Simulation summary

| compound | case | method | remark | log10 of the Eyring rate per bond in s⁻¹ (80 °C, 1 mol/L of etchant) |
|---|---|---|---|---|
| aqueous cleavage of the Si-N bond of Si(OH)3-N(SiH3)2 (a cluster model of silicon nitride) by HO2⁻ (keeping its O-O bond) | 3 further explicit waters, etchant at 1 mol/L, associative path | r2SCAN-D4/SMD//B3LYP-D4 | this method missed its lab check; the change with temperature is unreliable; ωB97M-V's Si-N barriers are far below those from measured etch rates | 2.7 |